{"compound": "bimolecular surface step from Al(N(CH3)2)2* + Ta(CH3)3Cl2* to Al(N(CH3)2)2Cl* + Ta(CH3)3Cl* on Al3Ta(110) terminated by Al atoms", "method": "optB88-vdW//rev-vdW-DF2", "remark": "the same calculation in rev-vdW-DF2 missed its lab check; an adsorbed state has a lower form, perhaps behind a barrier; the program warned about an electronic state; a lower minimum lies just before the saddle; the top lies below the separated reactants or products", "Ea relative to separately adsorbed reactants [eV]": -0.52}
{"compound": "gaseous ZrCpCl3", "system": "name: trichloro(cyclopentadienyl)zirconium", "method": "ωB97X-D3(BJ)", "vibrational zero-point energy [eV]": 2.434}